Calculated properties

[r²SCAN] ordered TaGe0.5Si0.5As in P-4m2: formation energy per atom = -0.46 eV/atom
[r2SCAN+rVV10] ordered Ba0.5Sr0.5MgZnP2 in P2_1/m: formation energy per atom = -0.97 eV/atom
[r²SCAN] CoNbGe in Pnma: formation energy per atom = -0.42 eV/atom
[HSE] CaGeO3 perovskite in Pnma: formation energy per atom = -2.30 eV/atom [experiment: CaGeO3 (triclinic, P-1): formation enthalpy = -1285.3 kJ/mol, or -2.6642 eV/atom (298 K)]
[r2SCAN+rVV10] PtSiS in Pbca: formation energy per atom = -0.83 eV/atom
[r²SCAN] Sn3Nb2Zr3 in P6_3/mcm: formation energy per atom = -0.51 eV/atom
[HSE] InHg2LiS4 in I-42m: formation energy per atom = -0.66 eV/atom
[vdW-DF3-opt2] Bi2K4O in I4/mmm: formation energy per atom = -0.67 eV/atom
[r²SCAN] BeSc2Si3 in P6/mmm: formation energy per atom = -0.57 eV/atom
[r2SCAN+U] RuSnCrO6 in P4_2nm: formation energy per atom = -1.75 eV/atom
[r²SCAN] Al4Fe16Ti5Si3 in Immm: formation energy per atom = -0.28 eV/atom
[r²SCAN] ZnSnO2F2 in Pmma: formation energy per atom = -2.21 eV/atom
[HSE] In7BiSb2Te6 in P3m1: formation energy per atom = -0.35 eV/atom
[r²SCAN] MoOsB4 in P-6m2: formation energy per atom = -0.31 eV/atom
[r²SCAN] GdAu3O6 in R-3: formation energy per atom = -0.97 eV/atom
[r²SCAN] MgSi5C5 in P3m1: formation energy per atom = -0.23 eV/atom
[r²SCAN] Zr3Hf2N4 in P-3m1: formation energy per atom = -1.73 eV/atom
[r2SCAN+rVV10] MgAs2P2 in P4_12_12: formation energy per atom = -0.32 eV/atom
[HSE] ordered Hf0.5Ti0.5Ta2O4N2 in P2_1: formation energy per atom = -2.47 eV/atom
[r²SCAN] Ta2Sc5B12 in R-3m: formation energy per atom = -0.87 eV/atom
[r²SCAN] Cs2Zn2As2Cl in I4/mmm: formation energy per atom = -0.95 eV/atom
[r²SCAN] W12Si23Bi4As in I4/mmm: formation energy per atom = -0.25 eV/atom
[r²SCAN] spinel Al2MgS4: formation energy per atom = -1.38 eV/atom
[r²SCAN] Sn3Ir2Rh in Pmc2_1: formation energy per atom = -0.33 eV/atom
[r²SCAN] 2H-SiC in P63mc: formation energy per atom = -0.29 eV/atom [experiment: SiC (cubic, beta, F-43m): formation enthalpy = -65.3 kJ/mol, or -0.338 eV/atom (298.15 K)]
[r²SCAN] RuHfP in P4/nmm: formation energy per atom = -0.99 eV/atom
[r²SCAN] FeZnGaGe in P42nm: formation energy per atom = 0.03 eV/atom
[r²SCAN] InNaP in C2/m: formation energy per atom = -0.45 eV/atom
[r2SCAN+U] MoIrO4 in Cmmm: formation energy per atom = -1.54 eV/atom
[r²SCAN] CsSi8H in P2/m: formation energy per atom = -0.04 eV/atom
[r2SCAN+U] Sr4Fe4O11 in Cmmm: formation energy per atom = -2.33 eV/atom
[r2SCAN+rVV10] NaAgIn2Se4 in R3m: formation energy per atom = -0.73 eV/atom